Calculated properties

* a-Ta2O5 (4.7 OH/nm²), Ti atom (in Cl3Ti; bonded to 3 Cl, and to 3 O of the surface) of the adsorbed product of the step O-H* + TiCl4 → O-TiCl3* + HCl, at a coverage of 0.79/nm²: r²SCAN+rVV10 (remark: one small patch, and a learned potential made the glass; the surface is metastable, as it has a lower form; the product may have lower forms) shortest bond length Ti-Cl 2.22 Å, longest bond length Ti-Cl 2.29 Å, shortest bond length Ti-O (to the surface) 1.96 Å, longest bond length Ti-O (to the surface) 2.32 Å, height above the adsorbate-free surface's top heavy atom -0.4 Å